First-principles data

With harmonic transition-state theory on optB88-vdW//rev-vdW-DF2, we obtain for CH2C(CH2)CH2O* → TMM* + O* on the Ru(0001) surface (tmm: trimethylenemethane) (remark: the same calculation in rev-vdW-DF2 missed its lab check on barriers) a log10 k_fwd (s⁻¹) at 200 °C of 6.8, a log10 k_fwd (s⁻¹) at 300 °C of 8.0, a log10 k_fwd (s⁻¹) at 400 °C of 8.8 and a log10 of the reverse rate constant in s⁻¹ at 300 °C, per site at unit coverages of -3.5.

With harmonic transition-state theory on r²SCAN+rVV10//rev-vdW-DF2, we obtain for the reaction Mo(CH3)Cl* → Mo(CH3)* + Cl* on Mo(321) (remark: the same calculation in rev-vdW-DF2 missed its lab check on barriers) a log10 k_fwd (s⁻¹) at 200 °C of 12.2, a log10 k_fwd (s⁻¹) at 300 °C of 12.3, a log10 k_fwd (s⁻¹) at 400 °C of 12.4 and a log10 of the reverse rate constant in s⁻¹ at 300 °C, per site at unit coverages of 8.9.